Simulation summary

[PET-OMat-S (machine-learned potential)] TiV4Mo (Cmmm): polycrystalline transverse sound velocity = 2.047 km s⁻¹, Debye temperature from elastic constants = 284.6 K
[HSE] GeGa₂O₄ (Ama2), Cd_Ga, 1/12 substitution: energy of substitution = 2.8 eV
[PBEsol+DMFT] Co₃Pt (I4/mmm): largest lasting magnetic moment of any d shell in the paramagnetic regime = 0.915 μB, maximum short-time (τ = 0) d-shell moment = 1.677 μB, m*/m_band = 2.380
[vdW-DF-C09] TiCoGe, (101̄0)-oriented slab, ca. 10 Å thick, in the ordered crystal's own setting, outermost Co sites occupied by Mo: work function Φ = 4.1 eV
[HSE06+D3(BJ)] Po₃Bi₂ (R3̄m), ultrathin sheet, 1L: ionisation energy = 5.2 eV
[GAM] Na₆CoSe₄ (P6₃mc): largest atomic spin magnetic moment = 2.236 μB
[r2SCAN+D4] Na₅CuO₂Te (P4/mmm), Cuᵢ×, 36-site supercell: total magnetic moment per cell = 1 μB, largest atomic spin magnetic moment = 0.315 μB
[SCAN+rVV10] Mn₂IrAl (F4̄3m) (remark: doubtful: it includes the strain energy of another functional's geometry): E_f = -0.5 eV atom⁻¹
[mBEEF] SnSi3C2Ge2 (P3m1), neutral Si vacancy (site 6 of 6), 48-atom cell: D(E) averaged from about 0.4 eV below to about 0.4 eV above E_F = 0.121 states/eV per atom
[LDA] Y₅Sn₃ (I4/mcm), (101) facet, slab thickness = 5.4 Å: D(E) averaged from about 0.2 eV below to about 0.2 eV above E_F = 1.175 states/eV per atom
[GGA-PBEsol] TaCuGe (Pnma), (001) surface, 11.1 Å film: work function Φ = 4.3 eV
[LDA] YNbSi (P4/nmm), (001) facet, slab thickness = 15.4 Å (remark: doubtful: it includes the strain energy of another functional's geometry): γ_surf = 1.1 J/m²
[HSE] ZrTiCSe (P6̄m2): D(E) averaged from about 0.4 eV below to about 0.4 eV above E_F = 0.223 states/eV per atom
[r²SCAN] TiRuRhZn (F-43m), (110) surface, 6.4 Å film: work function Φ = 4.6 eV
[HSE] SrLaAgIn (F4̄3m), (110) facet, slab thickness = 11.0 Å (remark: doubtful: it includes the strain energy of another functional's geometry): γ_surf = 0.6 J/m²
[HSE] MnFe₂Ga (Immm), (010) facet, slab thickness = 4.0 Å: net magnetic moment μ = 2.5 μ_B/atom